At the r2SCAN+rVV10 level, a Zn atom (in CH3Zn; bonded to C, and to Ge of the surface) of reacted ZnMe2 (split into CH3Zn (on Ge) and CH3 (on Si)) on Si0.5Ge0.5(100)-(2×1), with one H on each dimer atom (coverage 0.82 per nm²) (remark: one random arrangement of the alloy; other products may be lower) shows a d(Zn–C) of 1.92 Å, a Zn(adsorbate)-Ge(surface) bond distance of 2.36 Å and a vertical distance above the highest heavy atom of the adsorbate-free surface of 2.4 Å.
According to r2SCAN+rVV10, a Zn atom (in CH3Zn; bonded to C, and to 3 Ru of the surface) of reacted ZnMe2 (split into CH3Zn (on Ru) and CH3 (on Ru)) on O-precovered Ru(0001) (0.25 ML, hcp sites, 2×2) (surface coverage 0.99 nm⁻²) (remark: other products may be lower) has a d(Zn–C) of 1.93 Å, a closest Zn–Ru contact distance to the surface of 2.62 Å, a maximum Zn–Ru bond distance to the substrate of 2.68 Å and a vertical distance above the highest heavy atom of the adsorbate-free surface of 1.1 Å.